DFT results

Compound & System & Theory & Remark & log10 k$_{fwd}$ (k$_{fwd}$ in s⁻¹, adsorbed reactant) at 400 °C \\
\hline
amorphous SiO2 with 4.1 OH per nm² & reaction O-H* + MoCl5 → O-MoCl4* + HCl at a full inhibitor layer of HCOOH (bound by HCOOH + OH* → CHO2* + H2O; 4.1 per nm²), less one molecule per cell,, 1.45 nm² cell, gas at 10 Pa & transition-state theory on rev-vdW-DF2//r²SCAN+rVV10 & not checked against measurements; one patch of a glass that a learned potential made; the slab has a lower form; with estimated vibrations & 0.4 \\